Simulation summary

Task: estimate the HSE06 on r2SCAN geometries result for an O atom (bonded to 2 In, 1 Ga and 1 Zn; 2.92 Å from the defect) at an O vacancy with one H 2.7 Å away (charge -1; as H on metal; the missing O was bonded to 3 In; the metals nearest to the vacant site are Ga at 1.6 Å, In at 2.1 Å, In at 2.1 Å, In at 2.2 Å and In at 3.9 Å) in amorphous In-Ga-Zn-O (In:Ga:Zn = 10:1:1) (remark: such values missed their lab check; a learned potential made the glass; it may ionize in a larger cell; metals trap two of the electrons, and in HSE06 such forms are almost never as stable as charge +1).
Answer: quadrupole coupling C_Q of ¹⁷O 2.70 MHz

Task: estimate the HSE06 result for Zr replacing Hf complexed with Ti replacing Hf in HfO2 (#29) (charge +1, spin 1/2, about C1 symmetry, nucleus: O with 1 Ti at 1.88 Å, 1 Hf at 2.22 Å and 1 Zr at 2.51 Å, 2.3 Å from the atom with the most spin) (remark: a lower, rearranged state exists; the electron may be partly the host's own).
Answer: principal ¹⁷O hyperfine value (smallest in size) 10.8 MHz, principal ¹⁷O hyperfine value (middle in size) 12.0 MHz, principal ¹⁷O hyperfine value (largest in size) -150 MHz and core-polarization part of the isotropic ¹⁷O hyperfine coupling 47.4 MHz

Q: What does HSE06 ΔSCF on r2SCAN+rVV10 geometries give for an O atom (in C5H9O2; bonded to H and C; donating an H bond to O) of reacted acetylacetone (enol) (turned into C5H9O2 (with H from the slab, on Si)) on SiO2(101) (α-cristobalite) with 4.9 Si-H per nm² (at a coverage of 0.61/nm²) (remark: not checked against measurements; other products may be lower)?
A: The core-level O 1s binding-energy shift (relative to O bonded to H and C in gaseous Hacac) is -0.63 eV.

Q: What does HSE06 ΔSCF on r2SCAN+rVV10 geometries give for a surface Ti atom (bonded to 6 O; 1.5 Å below the adsorbate-free surface's top heavy atom) beside intact adsorbed HfI4 on hydroxylated anatase TiO2(001) slab with 4.7 terminally bound OH per nm² of surface (at a coverage of 0.78/nm²) (remark: its lab check passed, but had no case like this; the real surface's full reconstruction is left out; less sure, as electrons probably drifted into a level that the hole pulls down; less sure for a transition metal in a compound)?
A: The core-level Ti 2p3/2 binding-energy shift (relative to the substrate's own line) is 0.22 eV.

Q: What does HSE06 give for Al-for-Si substitution in amorphous HfO2 and amorphous SiO2 sandwiched between TiN(001) electrodes with 1.7 extra O per nm² (2.9 Å from the electrode's outer plane at interface 2 (with the amorphous SiO2), at a site bonded to 4 O, 8.6×10¹³ per cm²) (remark: one site in one model; a hybrid's energy for a metal is a doubtful reference; not checked against measurements)?
A: The formation energy at the electrode's Fermi level (against fcc Al and Si) is -0.63 eV.

Q: What does r2SCAN give for the (V_O + F) complex near the SiO2/4H-SiC interface, polar faces (a-SiO2, 2.6 Å from interface 1 with the Si-terminated (0001) face of 4H-SiC) (remark: one site in one model; the passivant doesn't stay bonded at the defect; a nearby site is lower; a lower state of another sort isn't counted; the same calculation in HSE06 missed its lab check)?
A: The transition level above valence band of 4H-SiC (+1/0) is 1.13 eV and the transition level above valence band of 4H-SiC (0/-1) is 2.05 eV.

Task: estimate the r2SCAN result for an O atom (bonded to 2 In and 2 Zn; 3.04 Å from the defect) at an O vacancy holding two H (charge +2; as one H on metal and a hydroxyl; the missing O was bonded to 4 Zn; nearest metals Zn at 1.9 Å, Zn at 1.9 Å, Zn at 2.0 Å, Zn at 2.0 Å and Ga at 3.6 Å) in amorphous In-Ga-Zn-O (In:Ga:Zn = 5:1:6) (remark: such values missed their lab check; a learned potential made the glass).
Answer: quadrupole coupling C_Q of ¹⁷O -1.57 MHz and field-gradient asymmetry η 0.71

Q: What does RPBE on r2SCAN geometries give for Pt replacing Si in NiSi2 (#225) (element-rich limits at μ_i = μ_i(pure element) or where a vacancy formation energy reaches zero, other compounds neglected) (remark: not checked against measurements; may not be converged with the cell's size)?
A: The solution energy (Ni-rich, Pt from bulk Pt) is -1.35 eV and the solution energy (Si-rich, Pt from bulk Pt) is -0.88 eV.

Q: What does r2SCAN ΔSCF on r2SCAN+rVV10 geometries give for a surface Ta atom (bonded to 10 Ta, and to O of the adsorbate; level with the adsorbate-free surface's top heavy atom; one of 2 alike) beside intact adsorbed HCOOH on bare Ta(110) (coverage 0.81 per nm²)?
A: The core-level Ta 4f7/2 binding energy (from the Fermi level, calibrated to one measured line) is 22.24 eV, the core-level Ta 4f7/2 binding-energy shift (relative to the substrate's own line) is 0.68 eV, the initial-state part of the Ta 4f7/2 shift (relative to the substrate's own line) is 0.80 eV and the final-state (screening) part of the Ta 4f7/2 shift (relative to the substrate's own line) is -0.12 eV.

Q: What does a mean-field microkinetic model on rev-vdW-DF2 (worse than guessing on published processes) give for thermal ALD of Rh on Rh(111) from RhH(PF3)4, then HI, then H2 (doses: 10 Pa for 2 s then 100 Pa for 10 s then 100 Pa for 10 s, with 5 s purges) (remark: this model missed its lab check; no growth of Rh, with solid Rh2P favoured; that may be false, as this functional puts deposition too far uphill)?
A: The net Rh growth per cycle (100 °C) is 0.084 atoms/nm².

Q: What does harmonic transition-state theory on rev-vdW-DF2 give for Cl transfer from adsorbed SiCl4 to the surface, leaving adsorbed SiCl3, on Si-terminated C54-TiSi2(111) already bearing 8.8 CH3 per square nanometer (1.36 nm² surface supercell) (remark: this method missed its lab check on clean surfaces' barriers; the surface itself rearranges; may include a further rebuilding of the surface; the barrier may be too low, as DFT didn't follow the whole path; may be too fast, as any rise to the separated fragments isn't counted)?
A: The log10 of the forward rate constant in s⁻¹ (200 °C) is -4.1, the log10 of the forward rate constant in s⁻¹ (300 °C) is -1.1, the log10 of the forward rate constant in s⁻¹ (400 °C) is 1.0 and the log10 of the reaction probability per collision from the gas (300 °C, if the layer doesn't block it) is -14.2.

Task: estimate the optB86b-vdW result for a bilayer of BiTeCl (Te-Bi-Cl from the bottom) on BiTeCl (Cl-Bi-Te from the bottom) in AcB CaB stacking (sites lettered from the bottom, anions in capitals) (remark: not checked against measurements).
Answer: electrostatic potential step (vacuum above minus below) -42.2 mV, interlayer shear mode of rigid layers 14.4 cm-1, interlayer breathing mode of rigid layers 24.2 cm-1 and mean electrostatic potential at the upper layer's atoms minus the lower's -44.3 mV

Q: What does DD-r2SCAN + one-dimensional multiphonon theory with HSE06 coupling give for Zn replacing Ga complexed with Li replacing Ga in wurtzite GaN (net spin moment: 1 μB for charge -2, 0 μB for charge -3) (remark: the pair isn't bound at some charges; from an extrapolated curve; other routes probably dominate; such values missed their lab check badly, and real capture can be far faster)?
A: The direct multiphonon capture cross-section at 300 K (hole capture at charge -3) is 1.4e-21 cm².

Task: estimate the r2SCAN+rVV10 result for one triplet O2 molecule in a-SnO2 (most favorable site in one cell, center to nearest glass atom 2.3 Å before insertion, shortest contact after insertion 2.39 Å for O–O) (remark: not checked against measurements; a learned potential made the glass; the search can miss sites where the gas takes an electron or reacts).
Answer: solution energy (from the free gas, negative if bound) 0.62 eV and zero-point correction to the solution energy 0.05 eV

Q: What does r2SCAN+rVV10 give for the reaction Ge-Se + HF → Ge-F + H-Se of one molecule with one Ge-Se bond in a-GeSe2 (product of attack on Ge with 2 Se ligands, at one bond of length 2.44 Å selected for a low TS, leaving Se attached to 2 Ge at 94° relative to the bond) (remark: a learned potential made the glass; the attacked bond doesn't fully break)?
A: The distance from the attacked Ge to the leaving Se is 2.90 Å, the distance from the attacked Ge to the molecule's F is 1.80 Å, the distance from the molecule's F to the transferred H is 2.78 Å and the distance from the leaving Se to the transferred H is 1.48 Å.

Q: What does LAK on r2SCAN+rVV10 geometries give for V-doped 2H-WSe2 (P63/mmc) with 4.17% of W sites substituted (6.7×10²⁰ cm⁻³) (layered bulk crystal, periodic neutral dopants, pristine r2SCAN+rVV10 cell, no SOC) (remark: the same calculation in HSE06 missed its lab check)?
A: The optical effective mass along c (undoped host with as many holes in rigid bands) is 1.14 m_e and the optical effective mass perpendicular to c (undoped host with as many holes in rigid bands) is 0.730 m_e.

Task: estimate the r2SCAN + one-dimensional multiphonon theory with HSE06 coupling result for a N vacancy complexed with O replacing N in β-Si3N4 (at N sites with 3 Si neighbors (average 1.73 Å) and 3 Si neighbors (average 1.74 Å), spin moment 0 μB in the +2 charge state and 1 μB in the +1 charge state, with the +1 charge state in a metastable structure) (remark: one charge is never the lowest (negative U); the pair isn't bound at some charges; from an extrapolated curve; other routes probably dominate; such values missed their lab check badly, and real capture can be far faster).
Answer: direct multiphonon capture cross-section at 300 K (electron capture at charge +2) 9.8e-21 cm²

Q: What does r2SCAN give for vacancy-assisted Sn migration in NbC (#225) (C sublattice, paired with V_C, rich limits at the elemental references or the onset of spontaneous vacancy formation, other compounds not considered) (remark: this method missed its lab check; diffusion in real samples may be far faster)?
A: The activation energy of diffusion with equilibrium vacancies (Nb-rich) is 2.84 eV and the activation energy of diffusion with equilibrium vacancies (C-rich) is 2.90 eV.

Q: What does one-shot HSE06 on r2SCAN+rVV10 orbitals and geometries give for a free-standing (100) slab of polar orthorhombic (Pca21) ZrO2 with 6 cation layers (polar axis along c, 1×2 supercell, clean surfaces, 1 Ca substituting for Zr in the outermost cation layer, 1 O vacancy, both per 51 Å² supercell) (remark: not checked against measurements; the doped film is only metastable)?
A: The solution energy (taking up rock-salt CaO and giving off monoclinic ZrO2) is -0.182 eV per Ca.

Task: estimate the harmonic transition-state theory on optB88-vdW//rev-vdW-DF2 result for (CH3)3CNH2(ads) → CH3C(CH2)(CH3)NH2(ads) + H(ads) on the Pt(111) surface (remark: the same calculation in rev-vdW-DF2 missed its lab check on barriers).
Answer: log10 of the forward rate constant in s⁻¹ (200 °C) 3.3, log10 of the forward rate constant in s⁻¹ (300 °C) 4.9, log10 of the forward rate constant in s⁻¹ (400 °C) 6.0, log10 of the backward rate constant in s⁻¹ (300 °C, per site at unit coverages) 5.0 and log10 of the reaction probability per collision from the gas (300 °C) 0.0

Q: What does DD-PBE0 on HSE06 geometries give for Ta replacing Zr complexed with La replacing Zr in monoclinic ZrO2 (#14) (charge -1, spin 1/2, about C1 symmetry, nucleus: Ta with 7 O at 1.99 to 2.25 Å, part of the defect and with the most spin) (remark: transition-metal guests' couplings missed their lab check; the orbital term is left out, and may be large; the isotropic part lacks core polarization)?
A: The axial ¹⁸¹Ta hyperfine coupling b (A∥ = a + 2b) is -64.6 MHz.

Q: What does PBEsol on HSE06 geometries give for B on Mg's site next to Na on Mg's site in MgO (Fm-3m) (charge +1, spin 1/2, about C1 symmetry, nucleus: Mg with 6 O at 2.05 to 2.15 Å, 2.15 Å from the atom with the most spin) (remark: the isotropic part lacks core polarization)?
A: The isotropic ²⁵Mg hyperfine coupling a is 2.04 MHz and the axial ²⁵Mg hyperfine coupling b (A∥ = a + 2b) is -0.17 MHz.

Q: What does r2SCAN give for an O vacancy holding one H (charge -1; with two electrons trapped on metals) in amorphous In-Ga-Zn oxide (In:Ga:Zn = 2:1:2) (remark: not checked against measurements; a learned potential made the glass; with the core hole its sign may differ; most sites may ionize in a larger cell; some sites aren't minima in HSE06; some sites include a lasting rearrangement of the glass; most sites are probably less stable than at charge +1)?
A: The scatter (1σ) of the initial-state O 1s binding-energy shift (among 25 sites, each averaged over the O within 4 Å of the defect, relative to the same atoms without it) is 0.09 eV.

Task: estimate the LDA result for rocksalt Al0.67Sc0.33N co-doped with 4.17% Hf on the cation sublattice and 4.17% C on the anion sublattice (fully relaxed, single Al30Sc16Hf2C2N46 SQS) (remark: the same calculation in r2SCAN+rVV10 missed its lab check).
Answer: energy relative to the wurtzite phase 6.1 meV per formula unit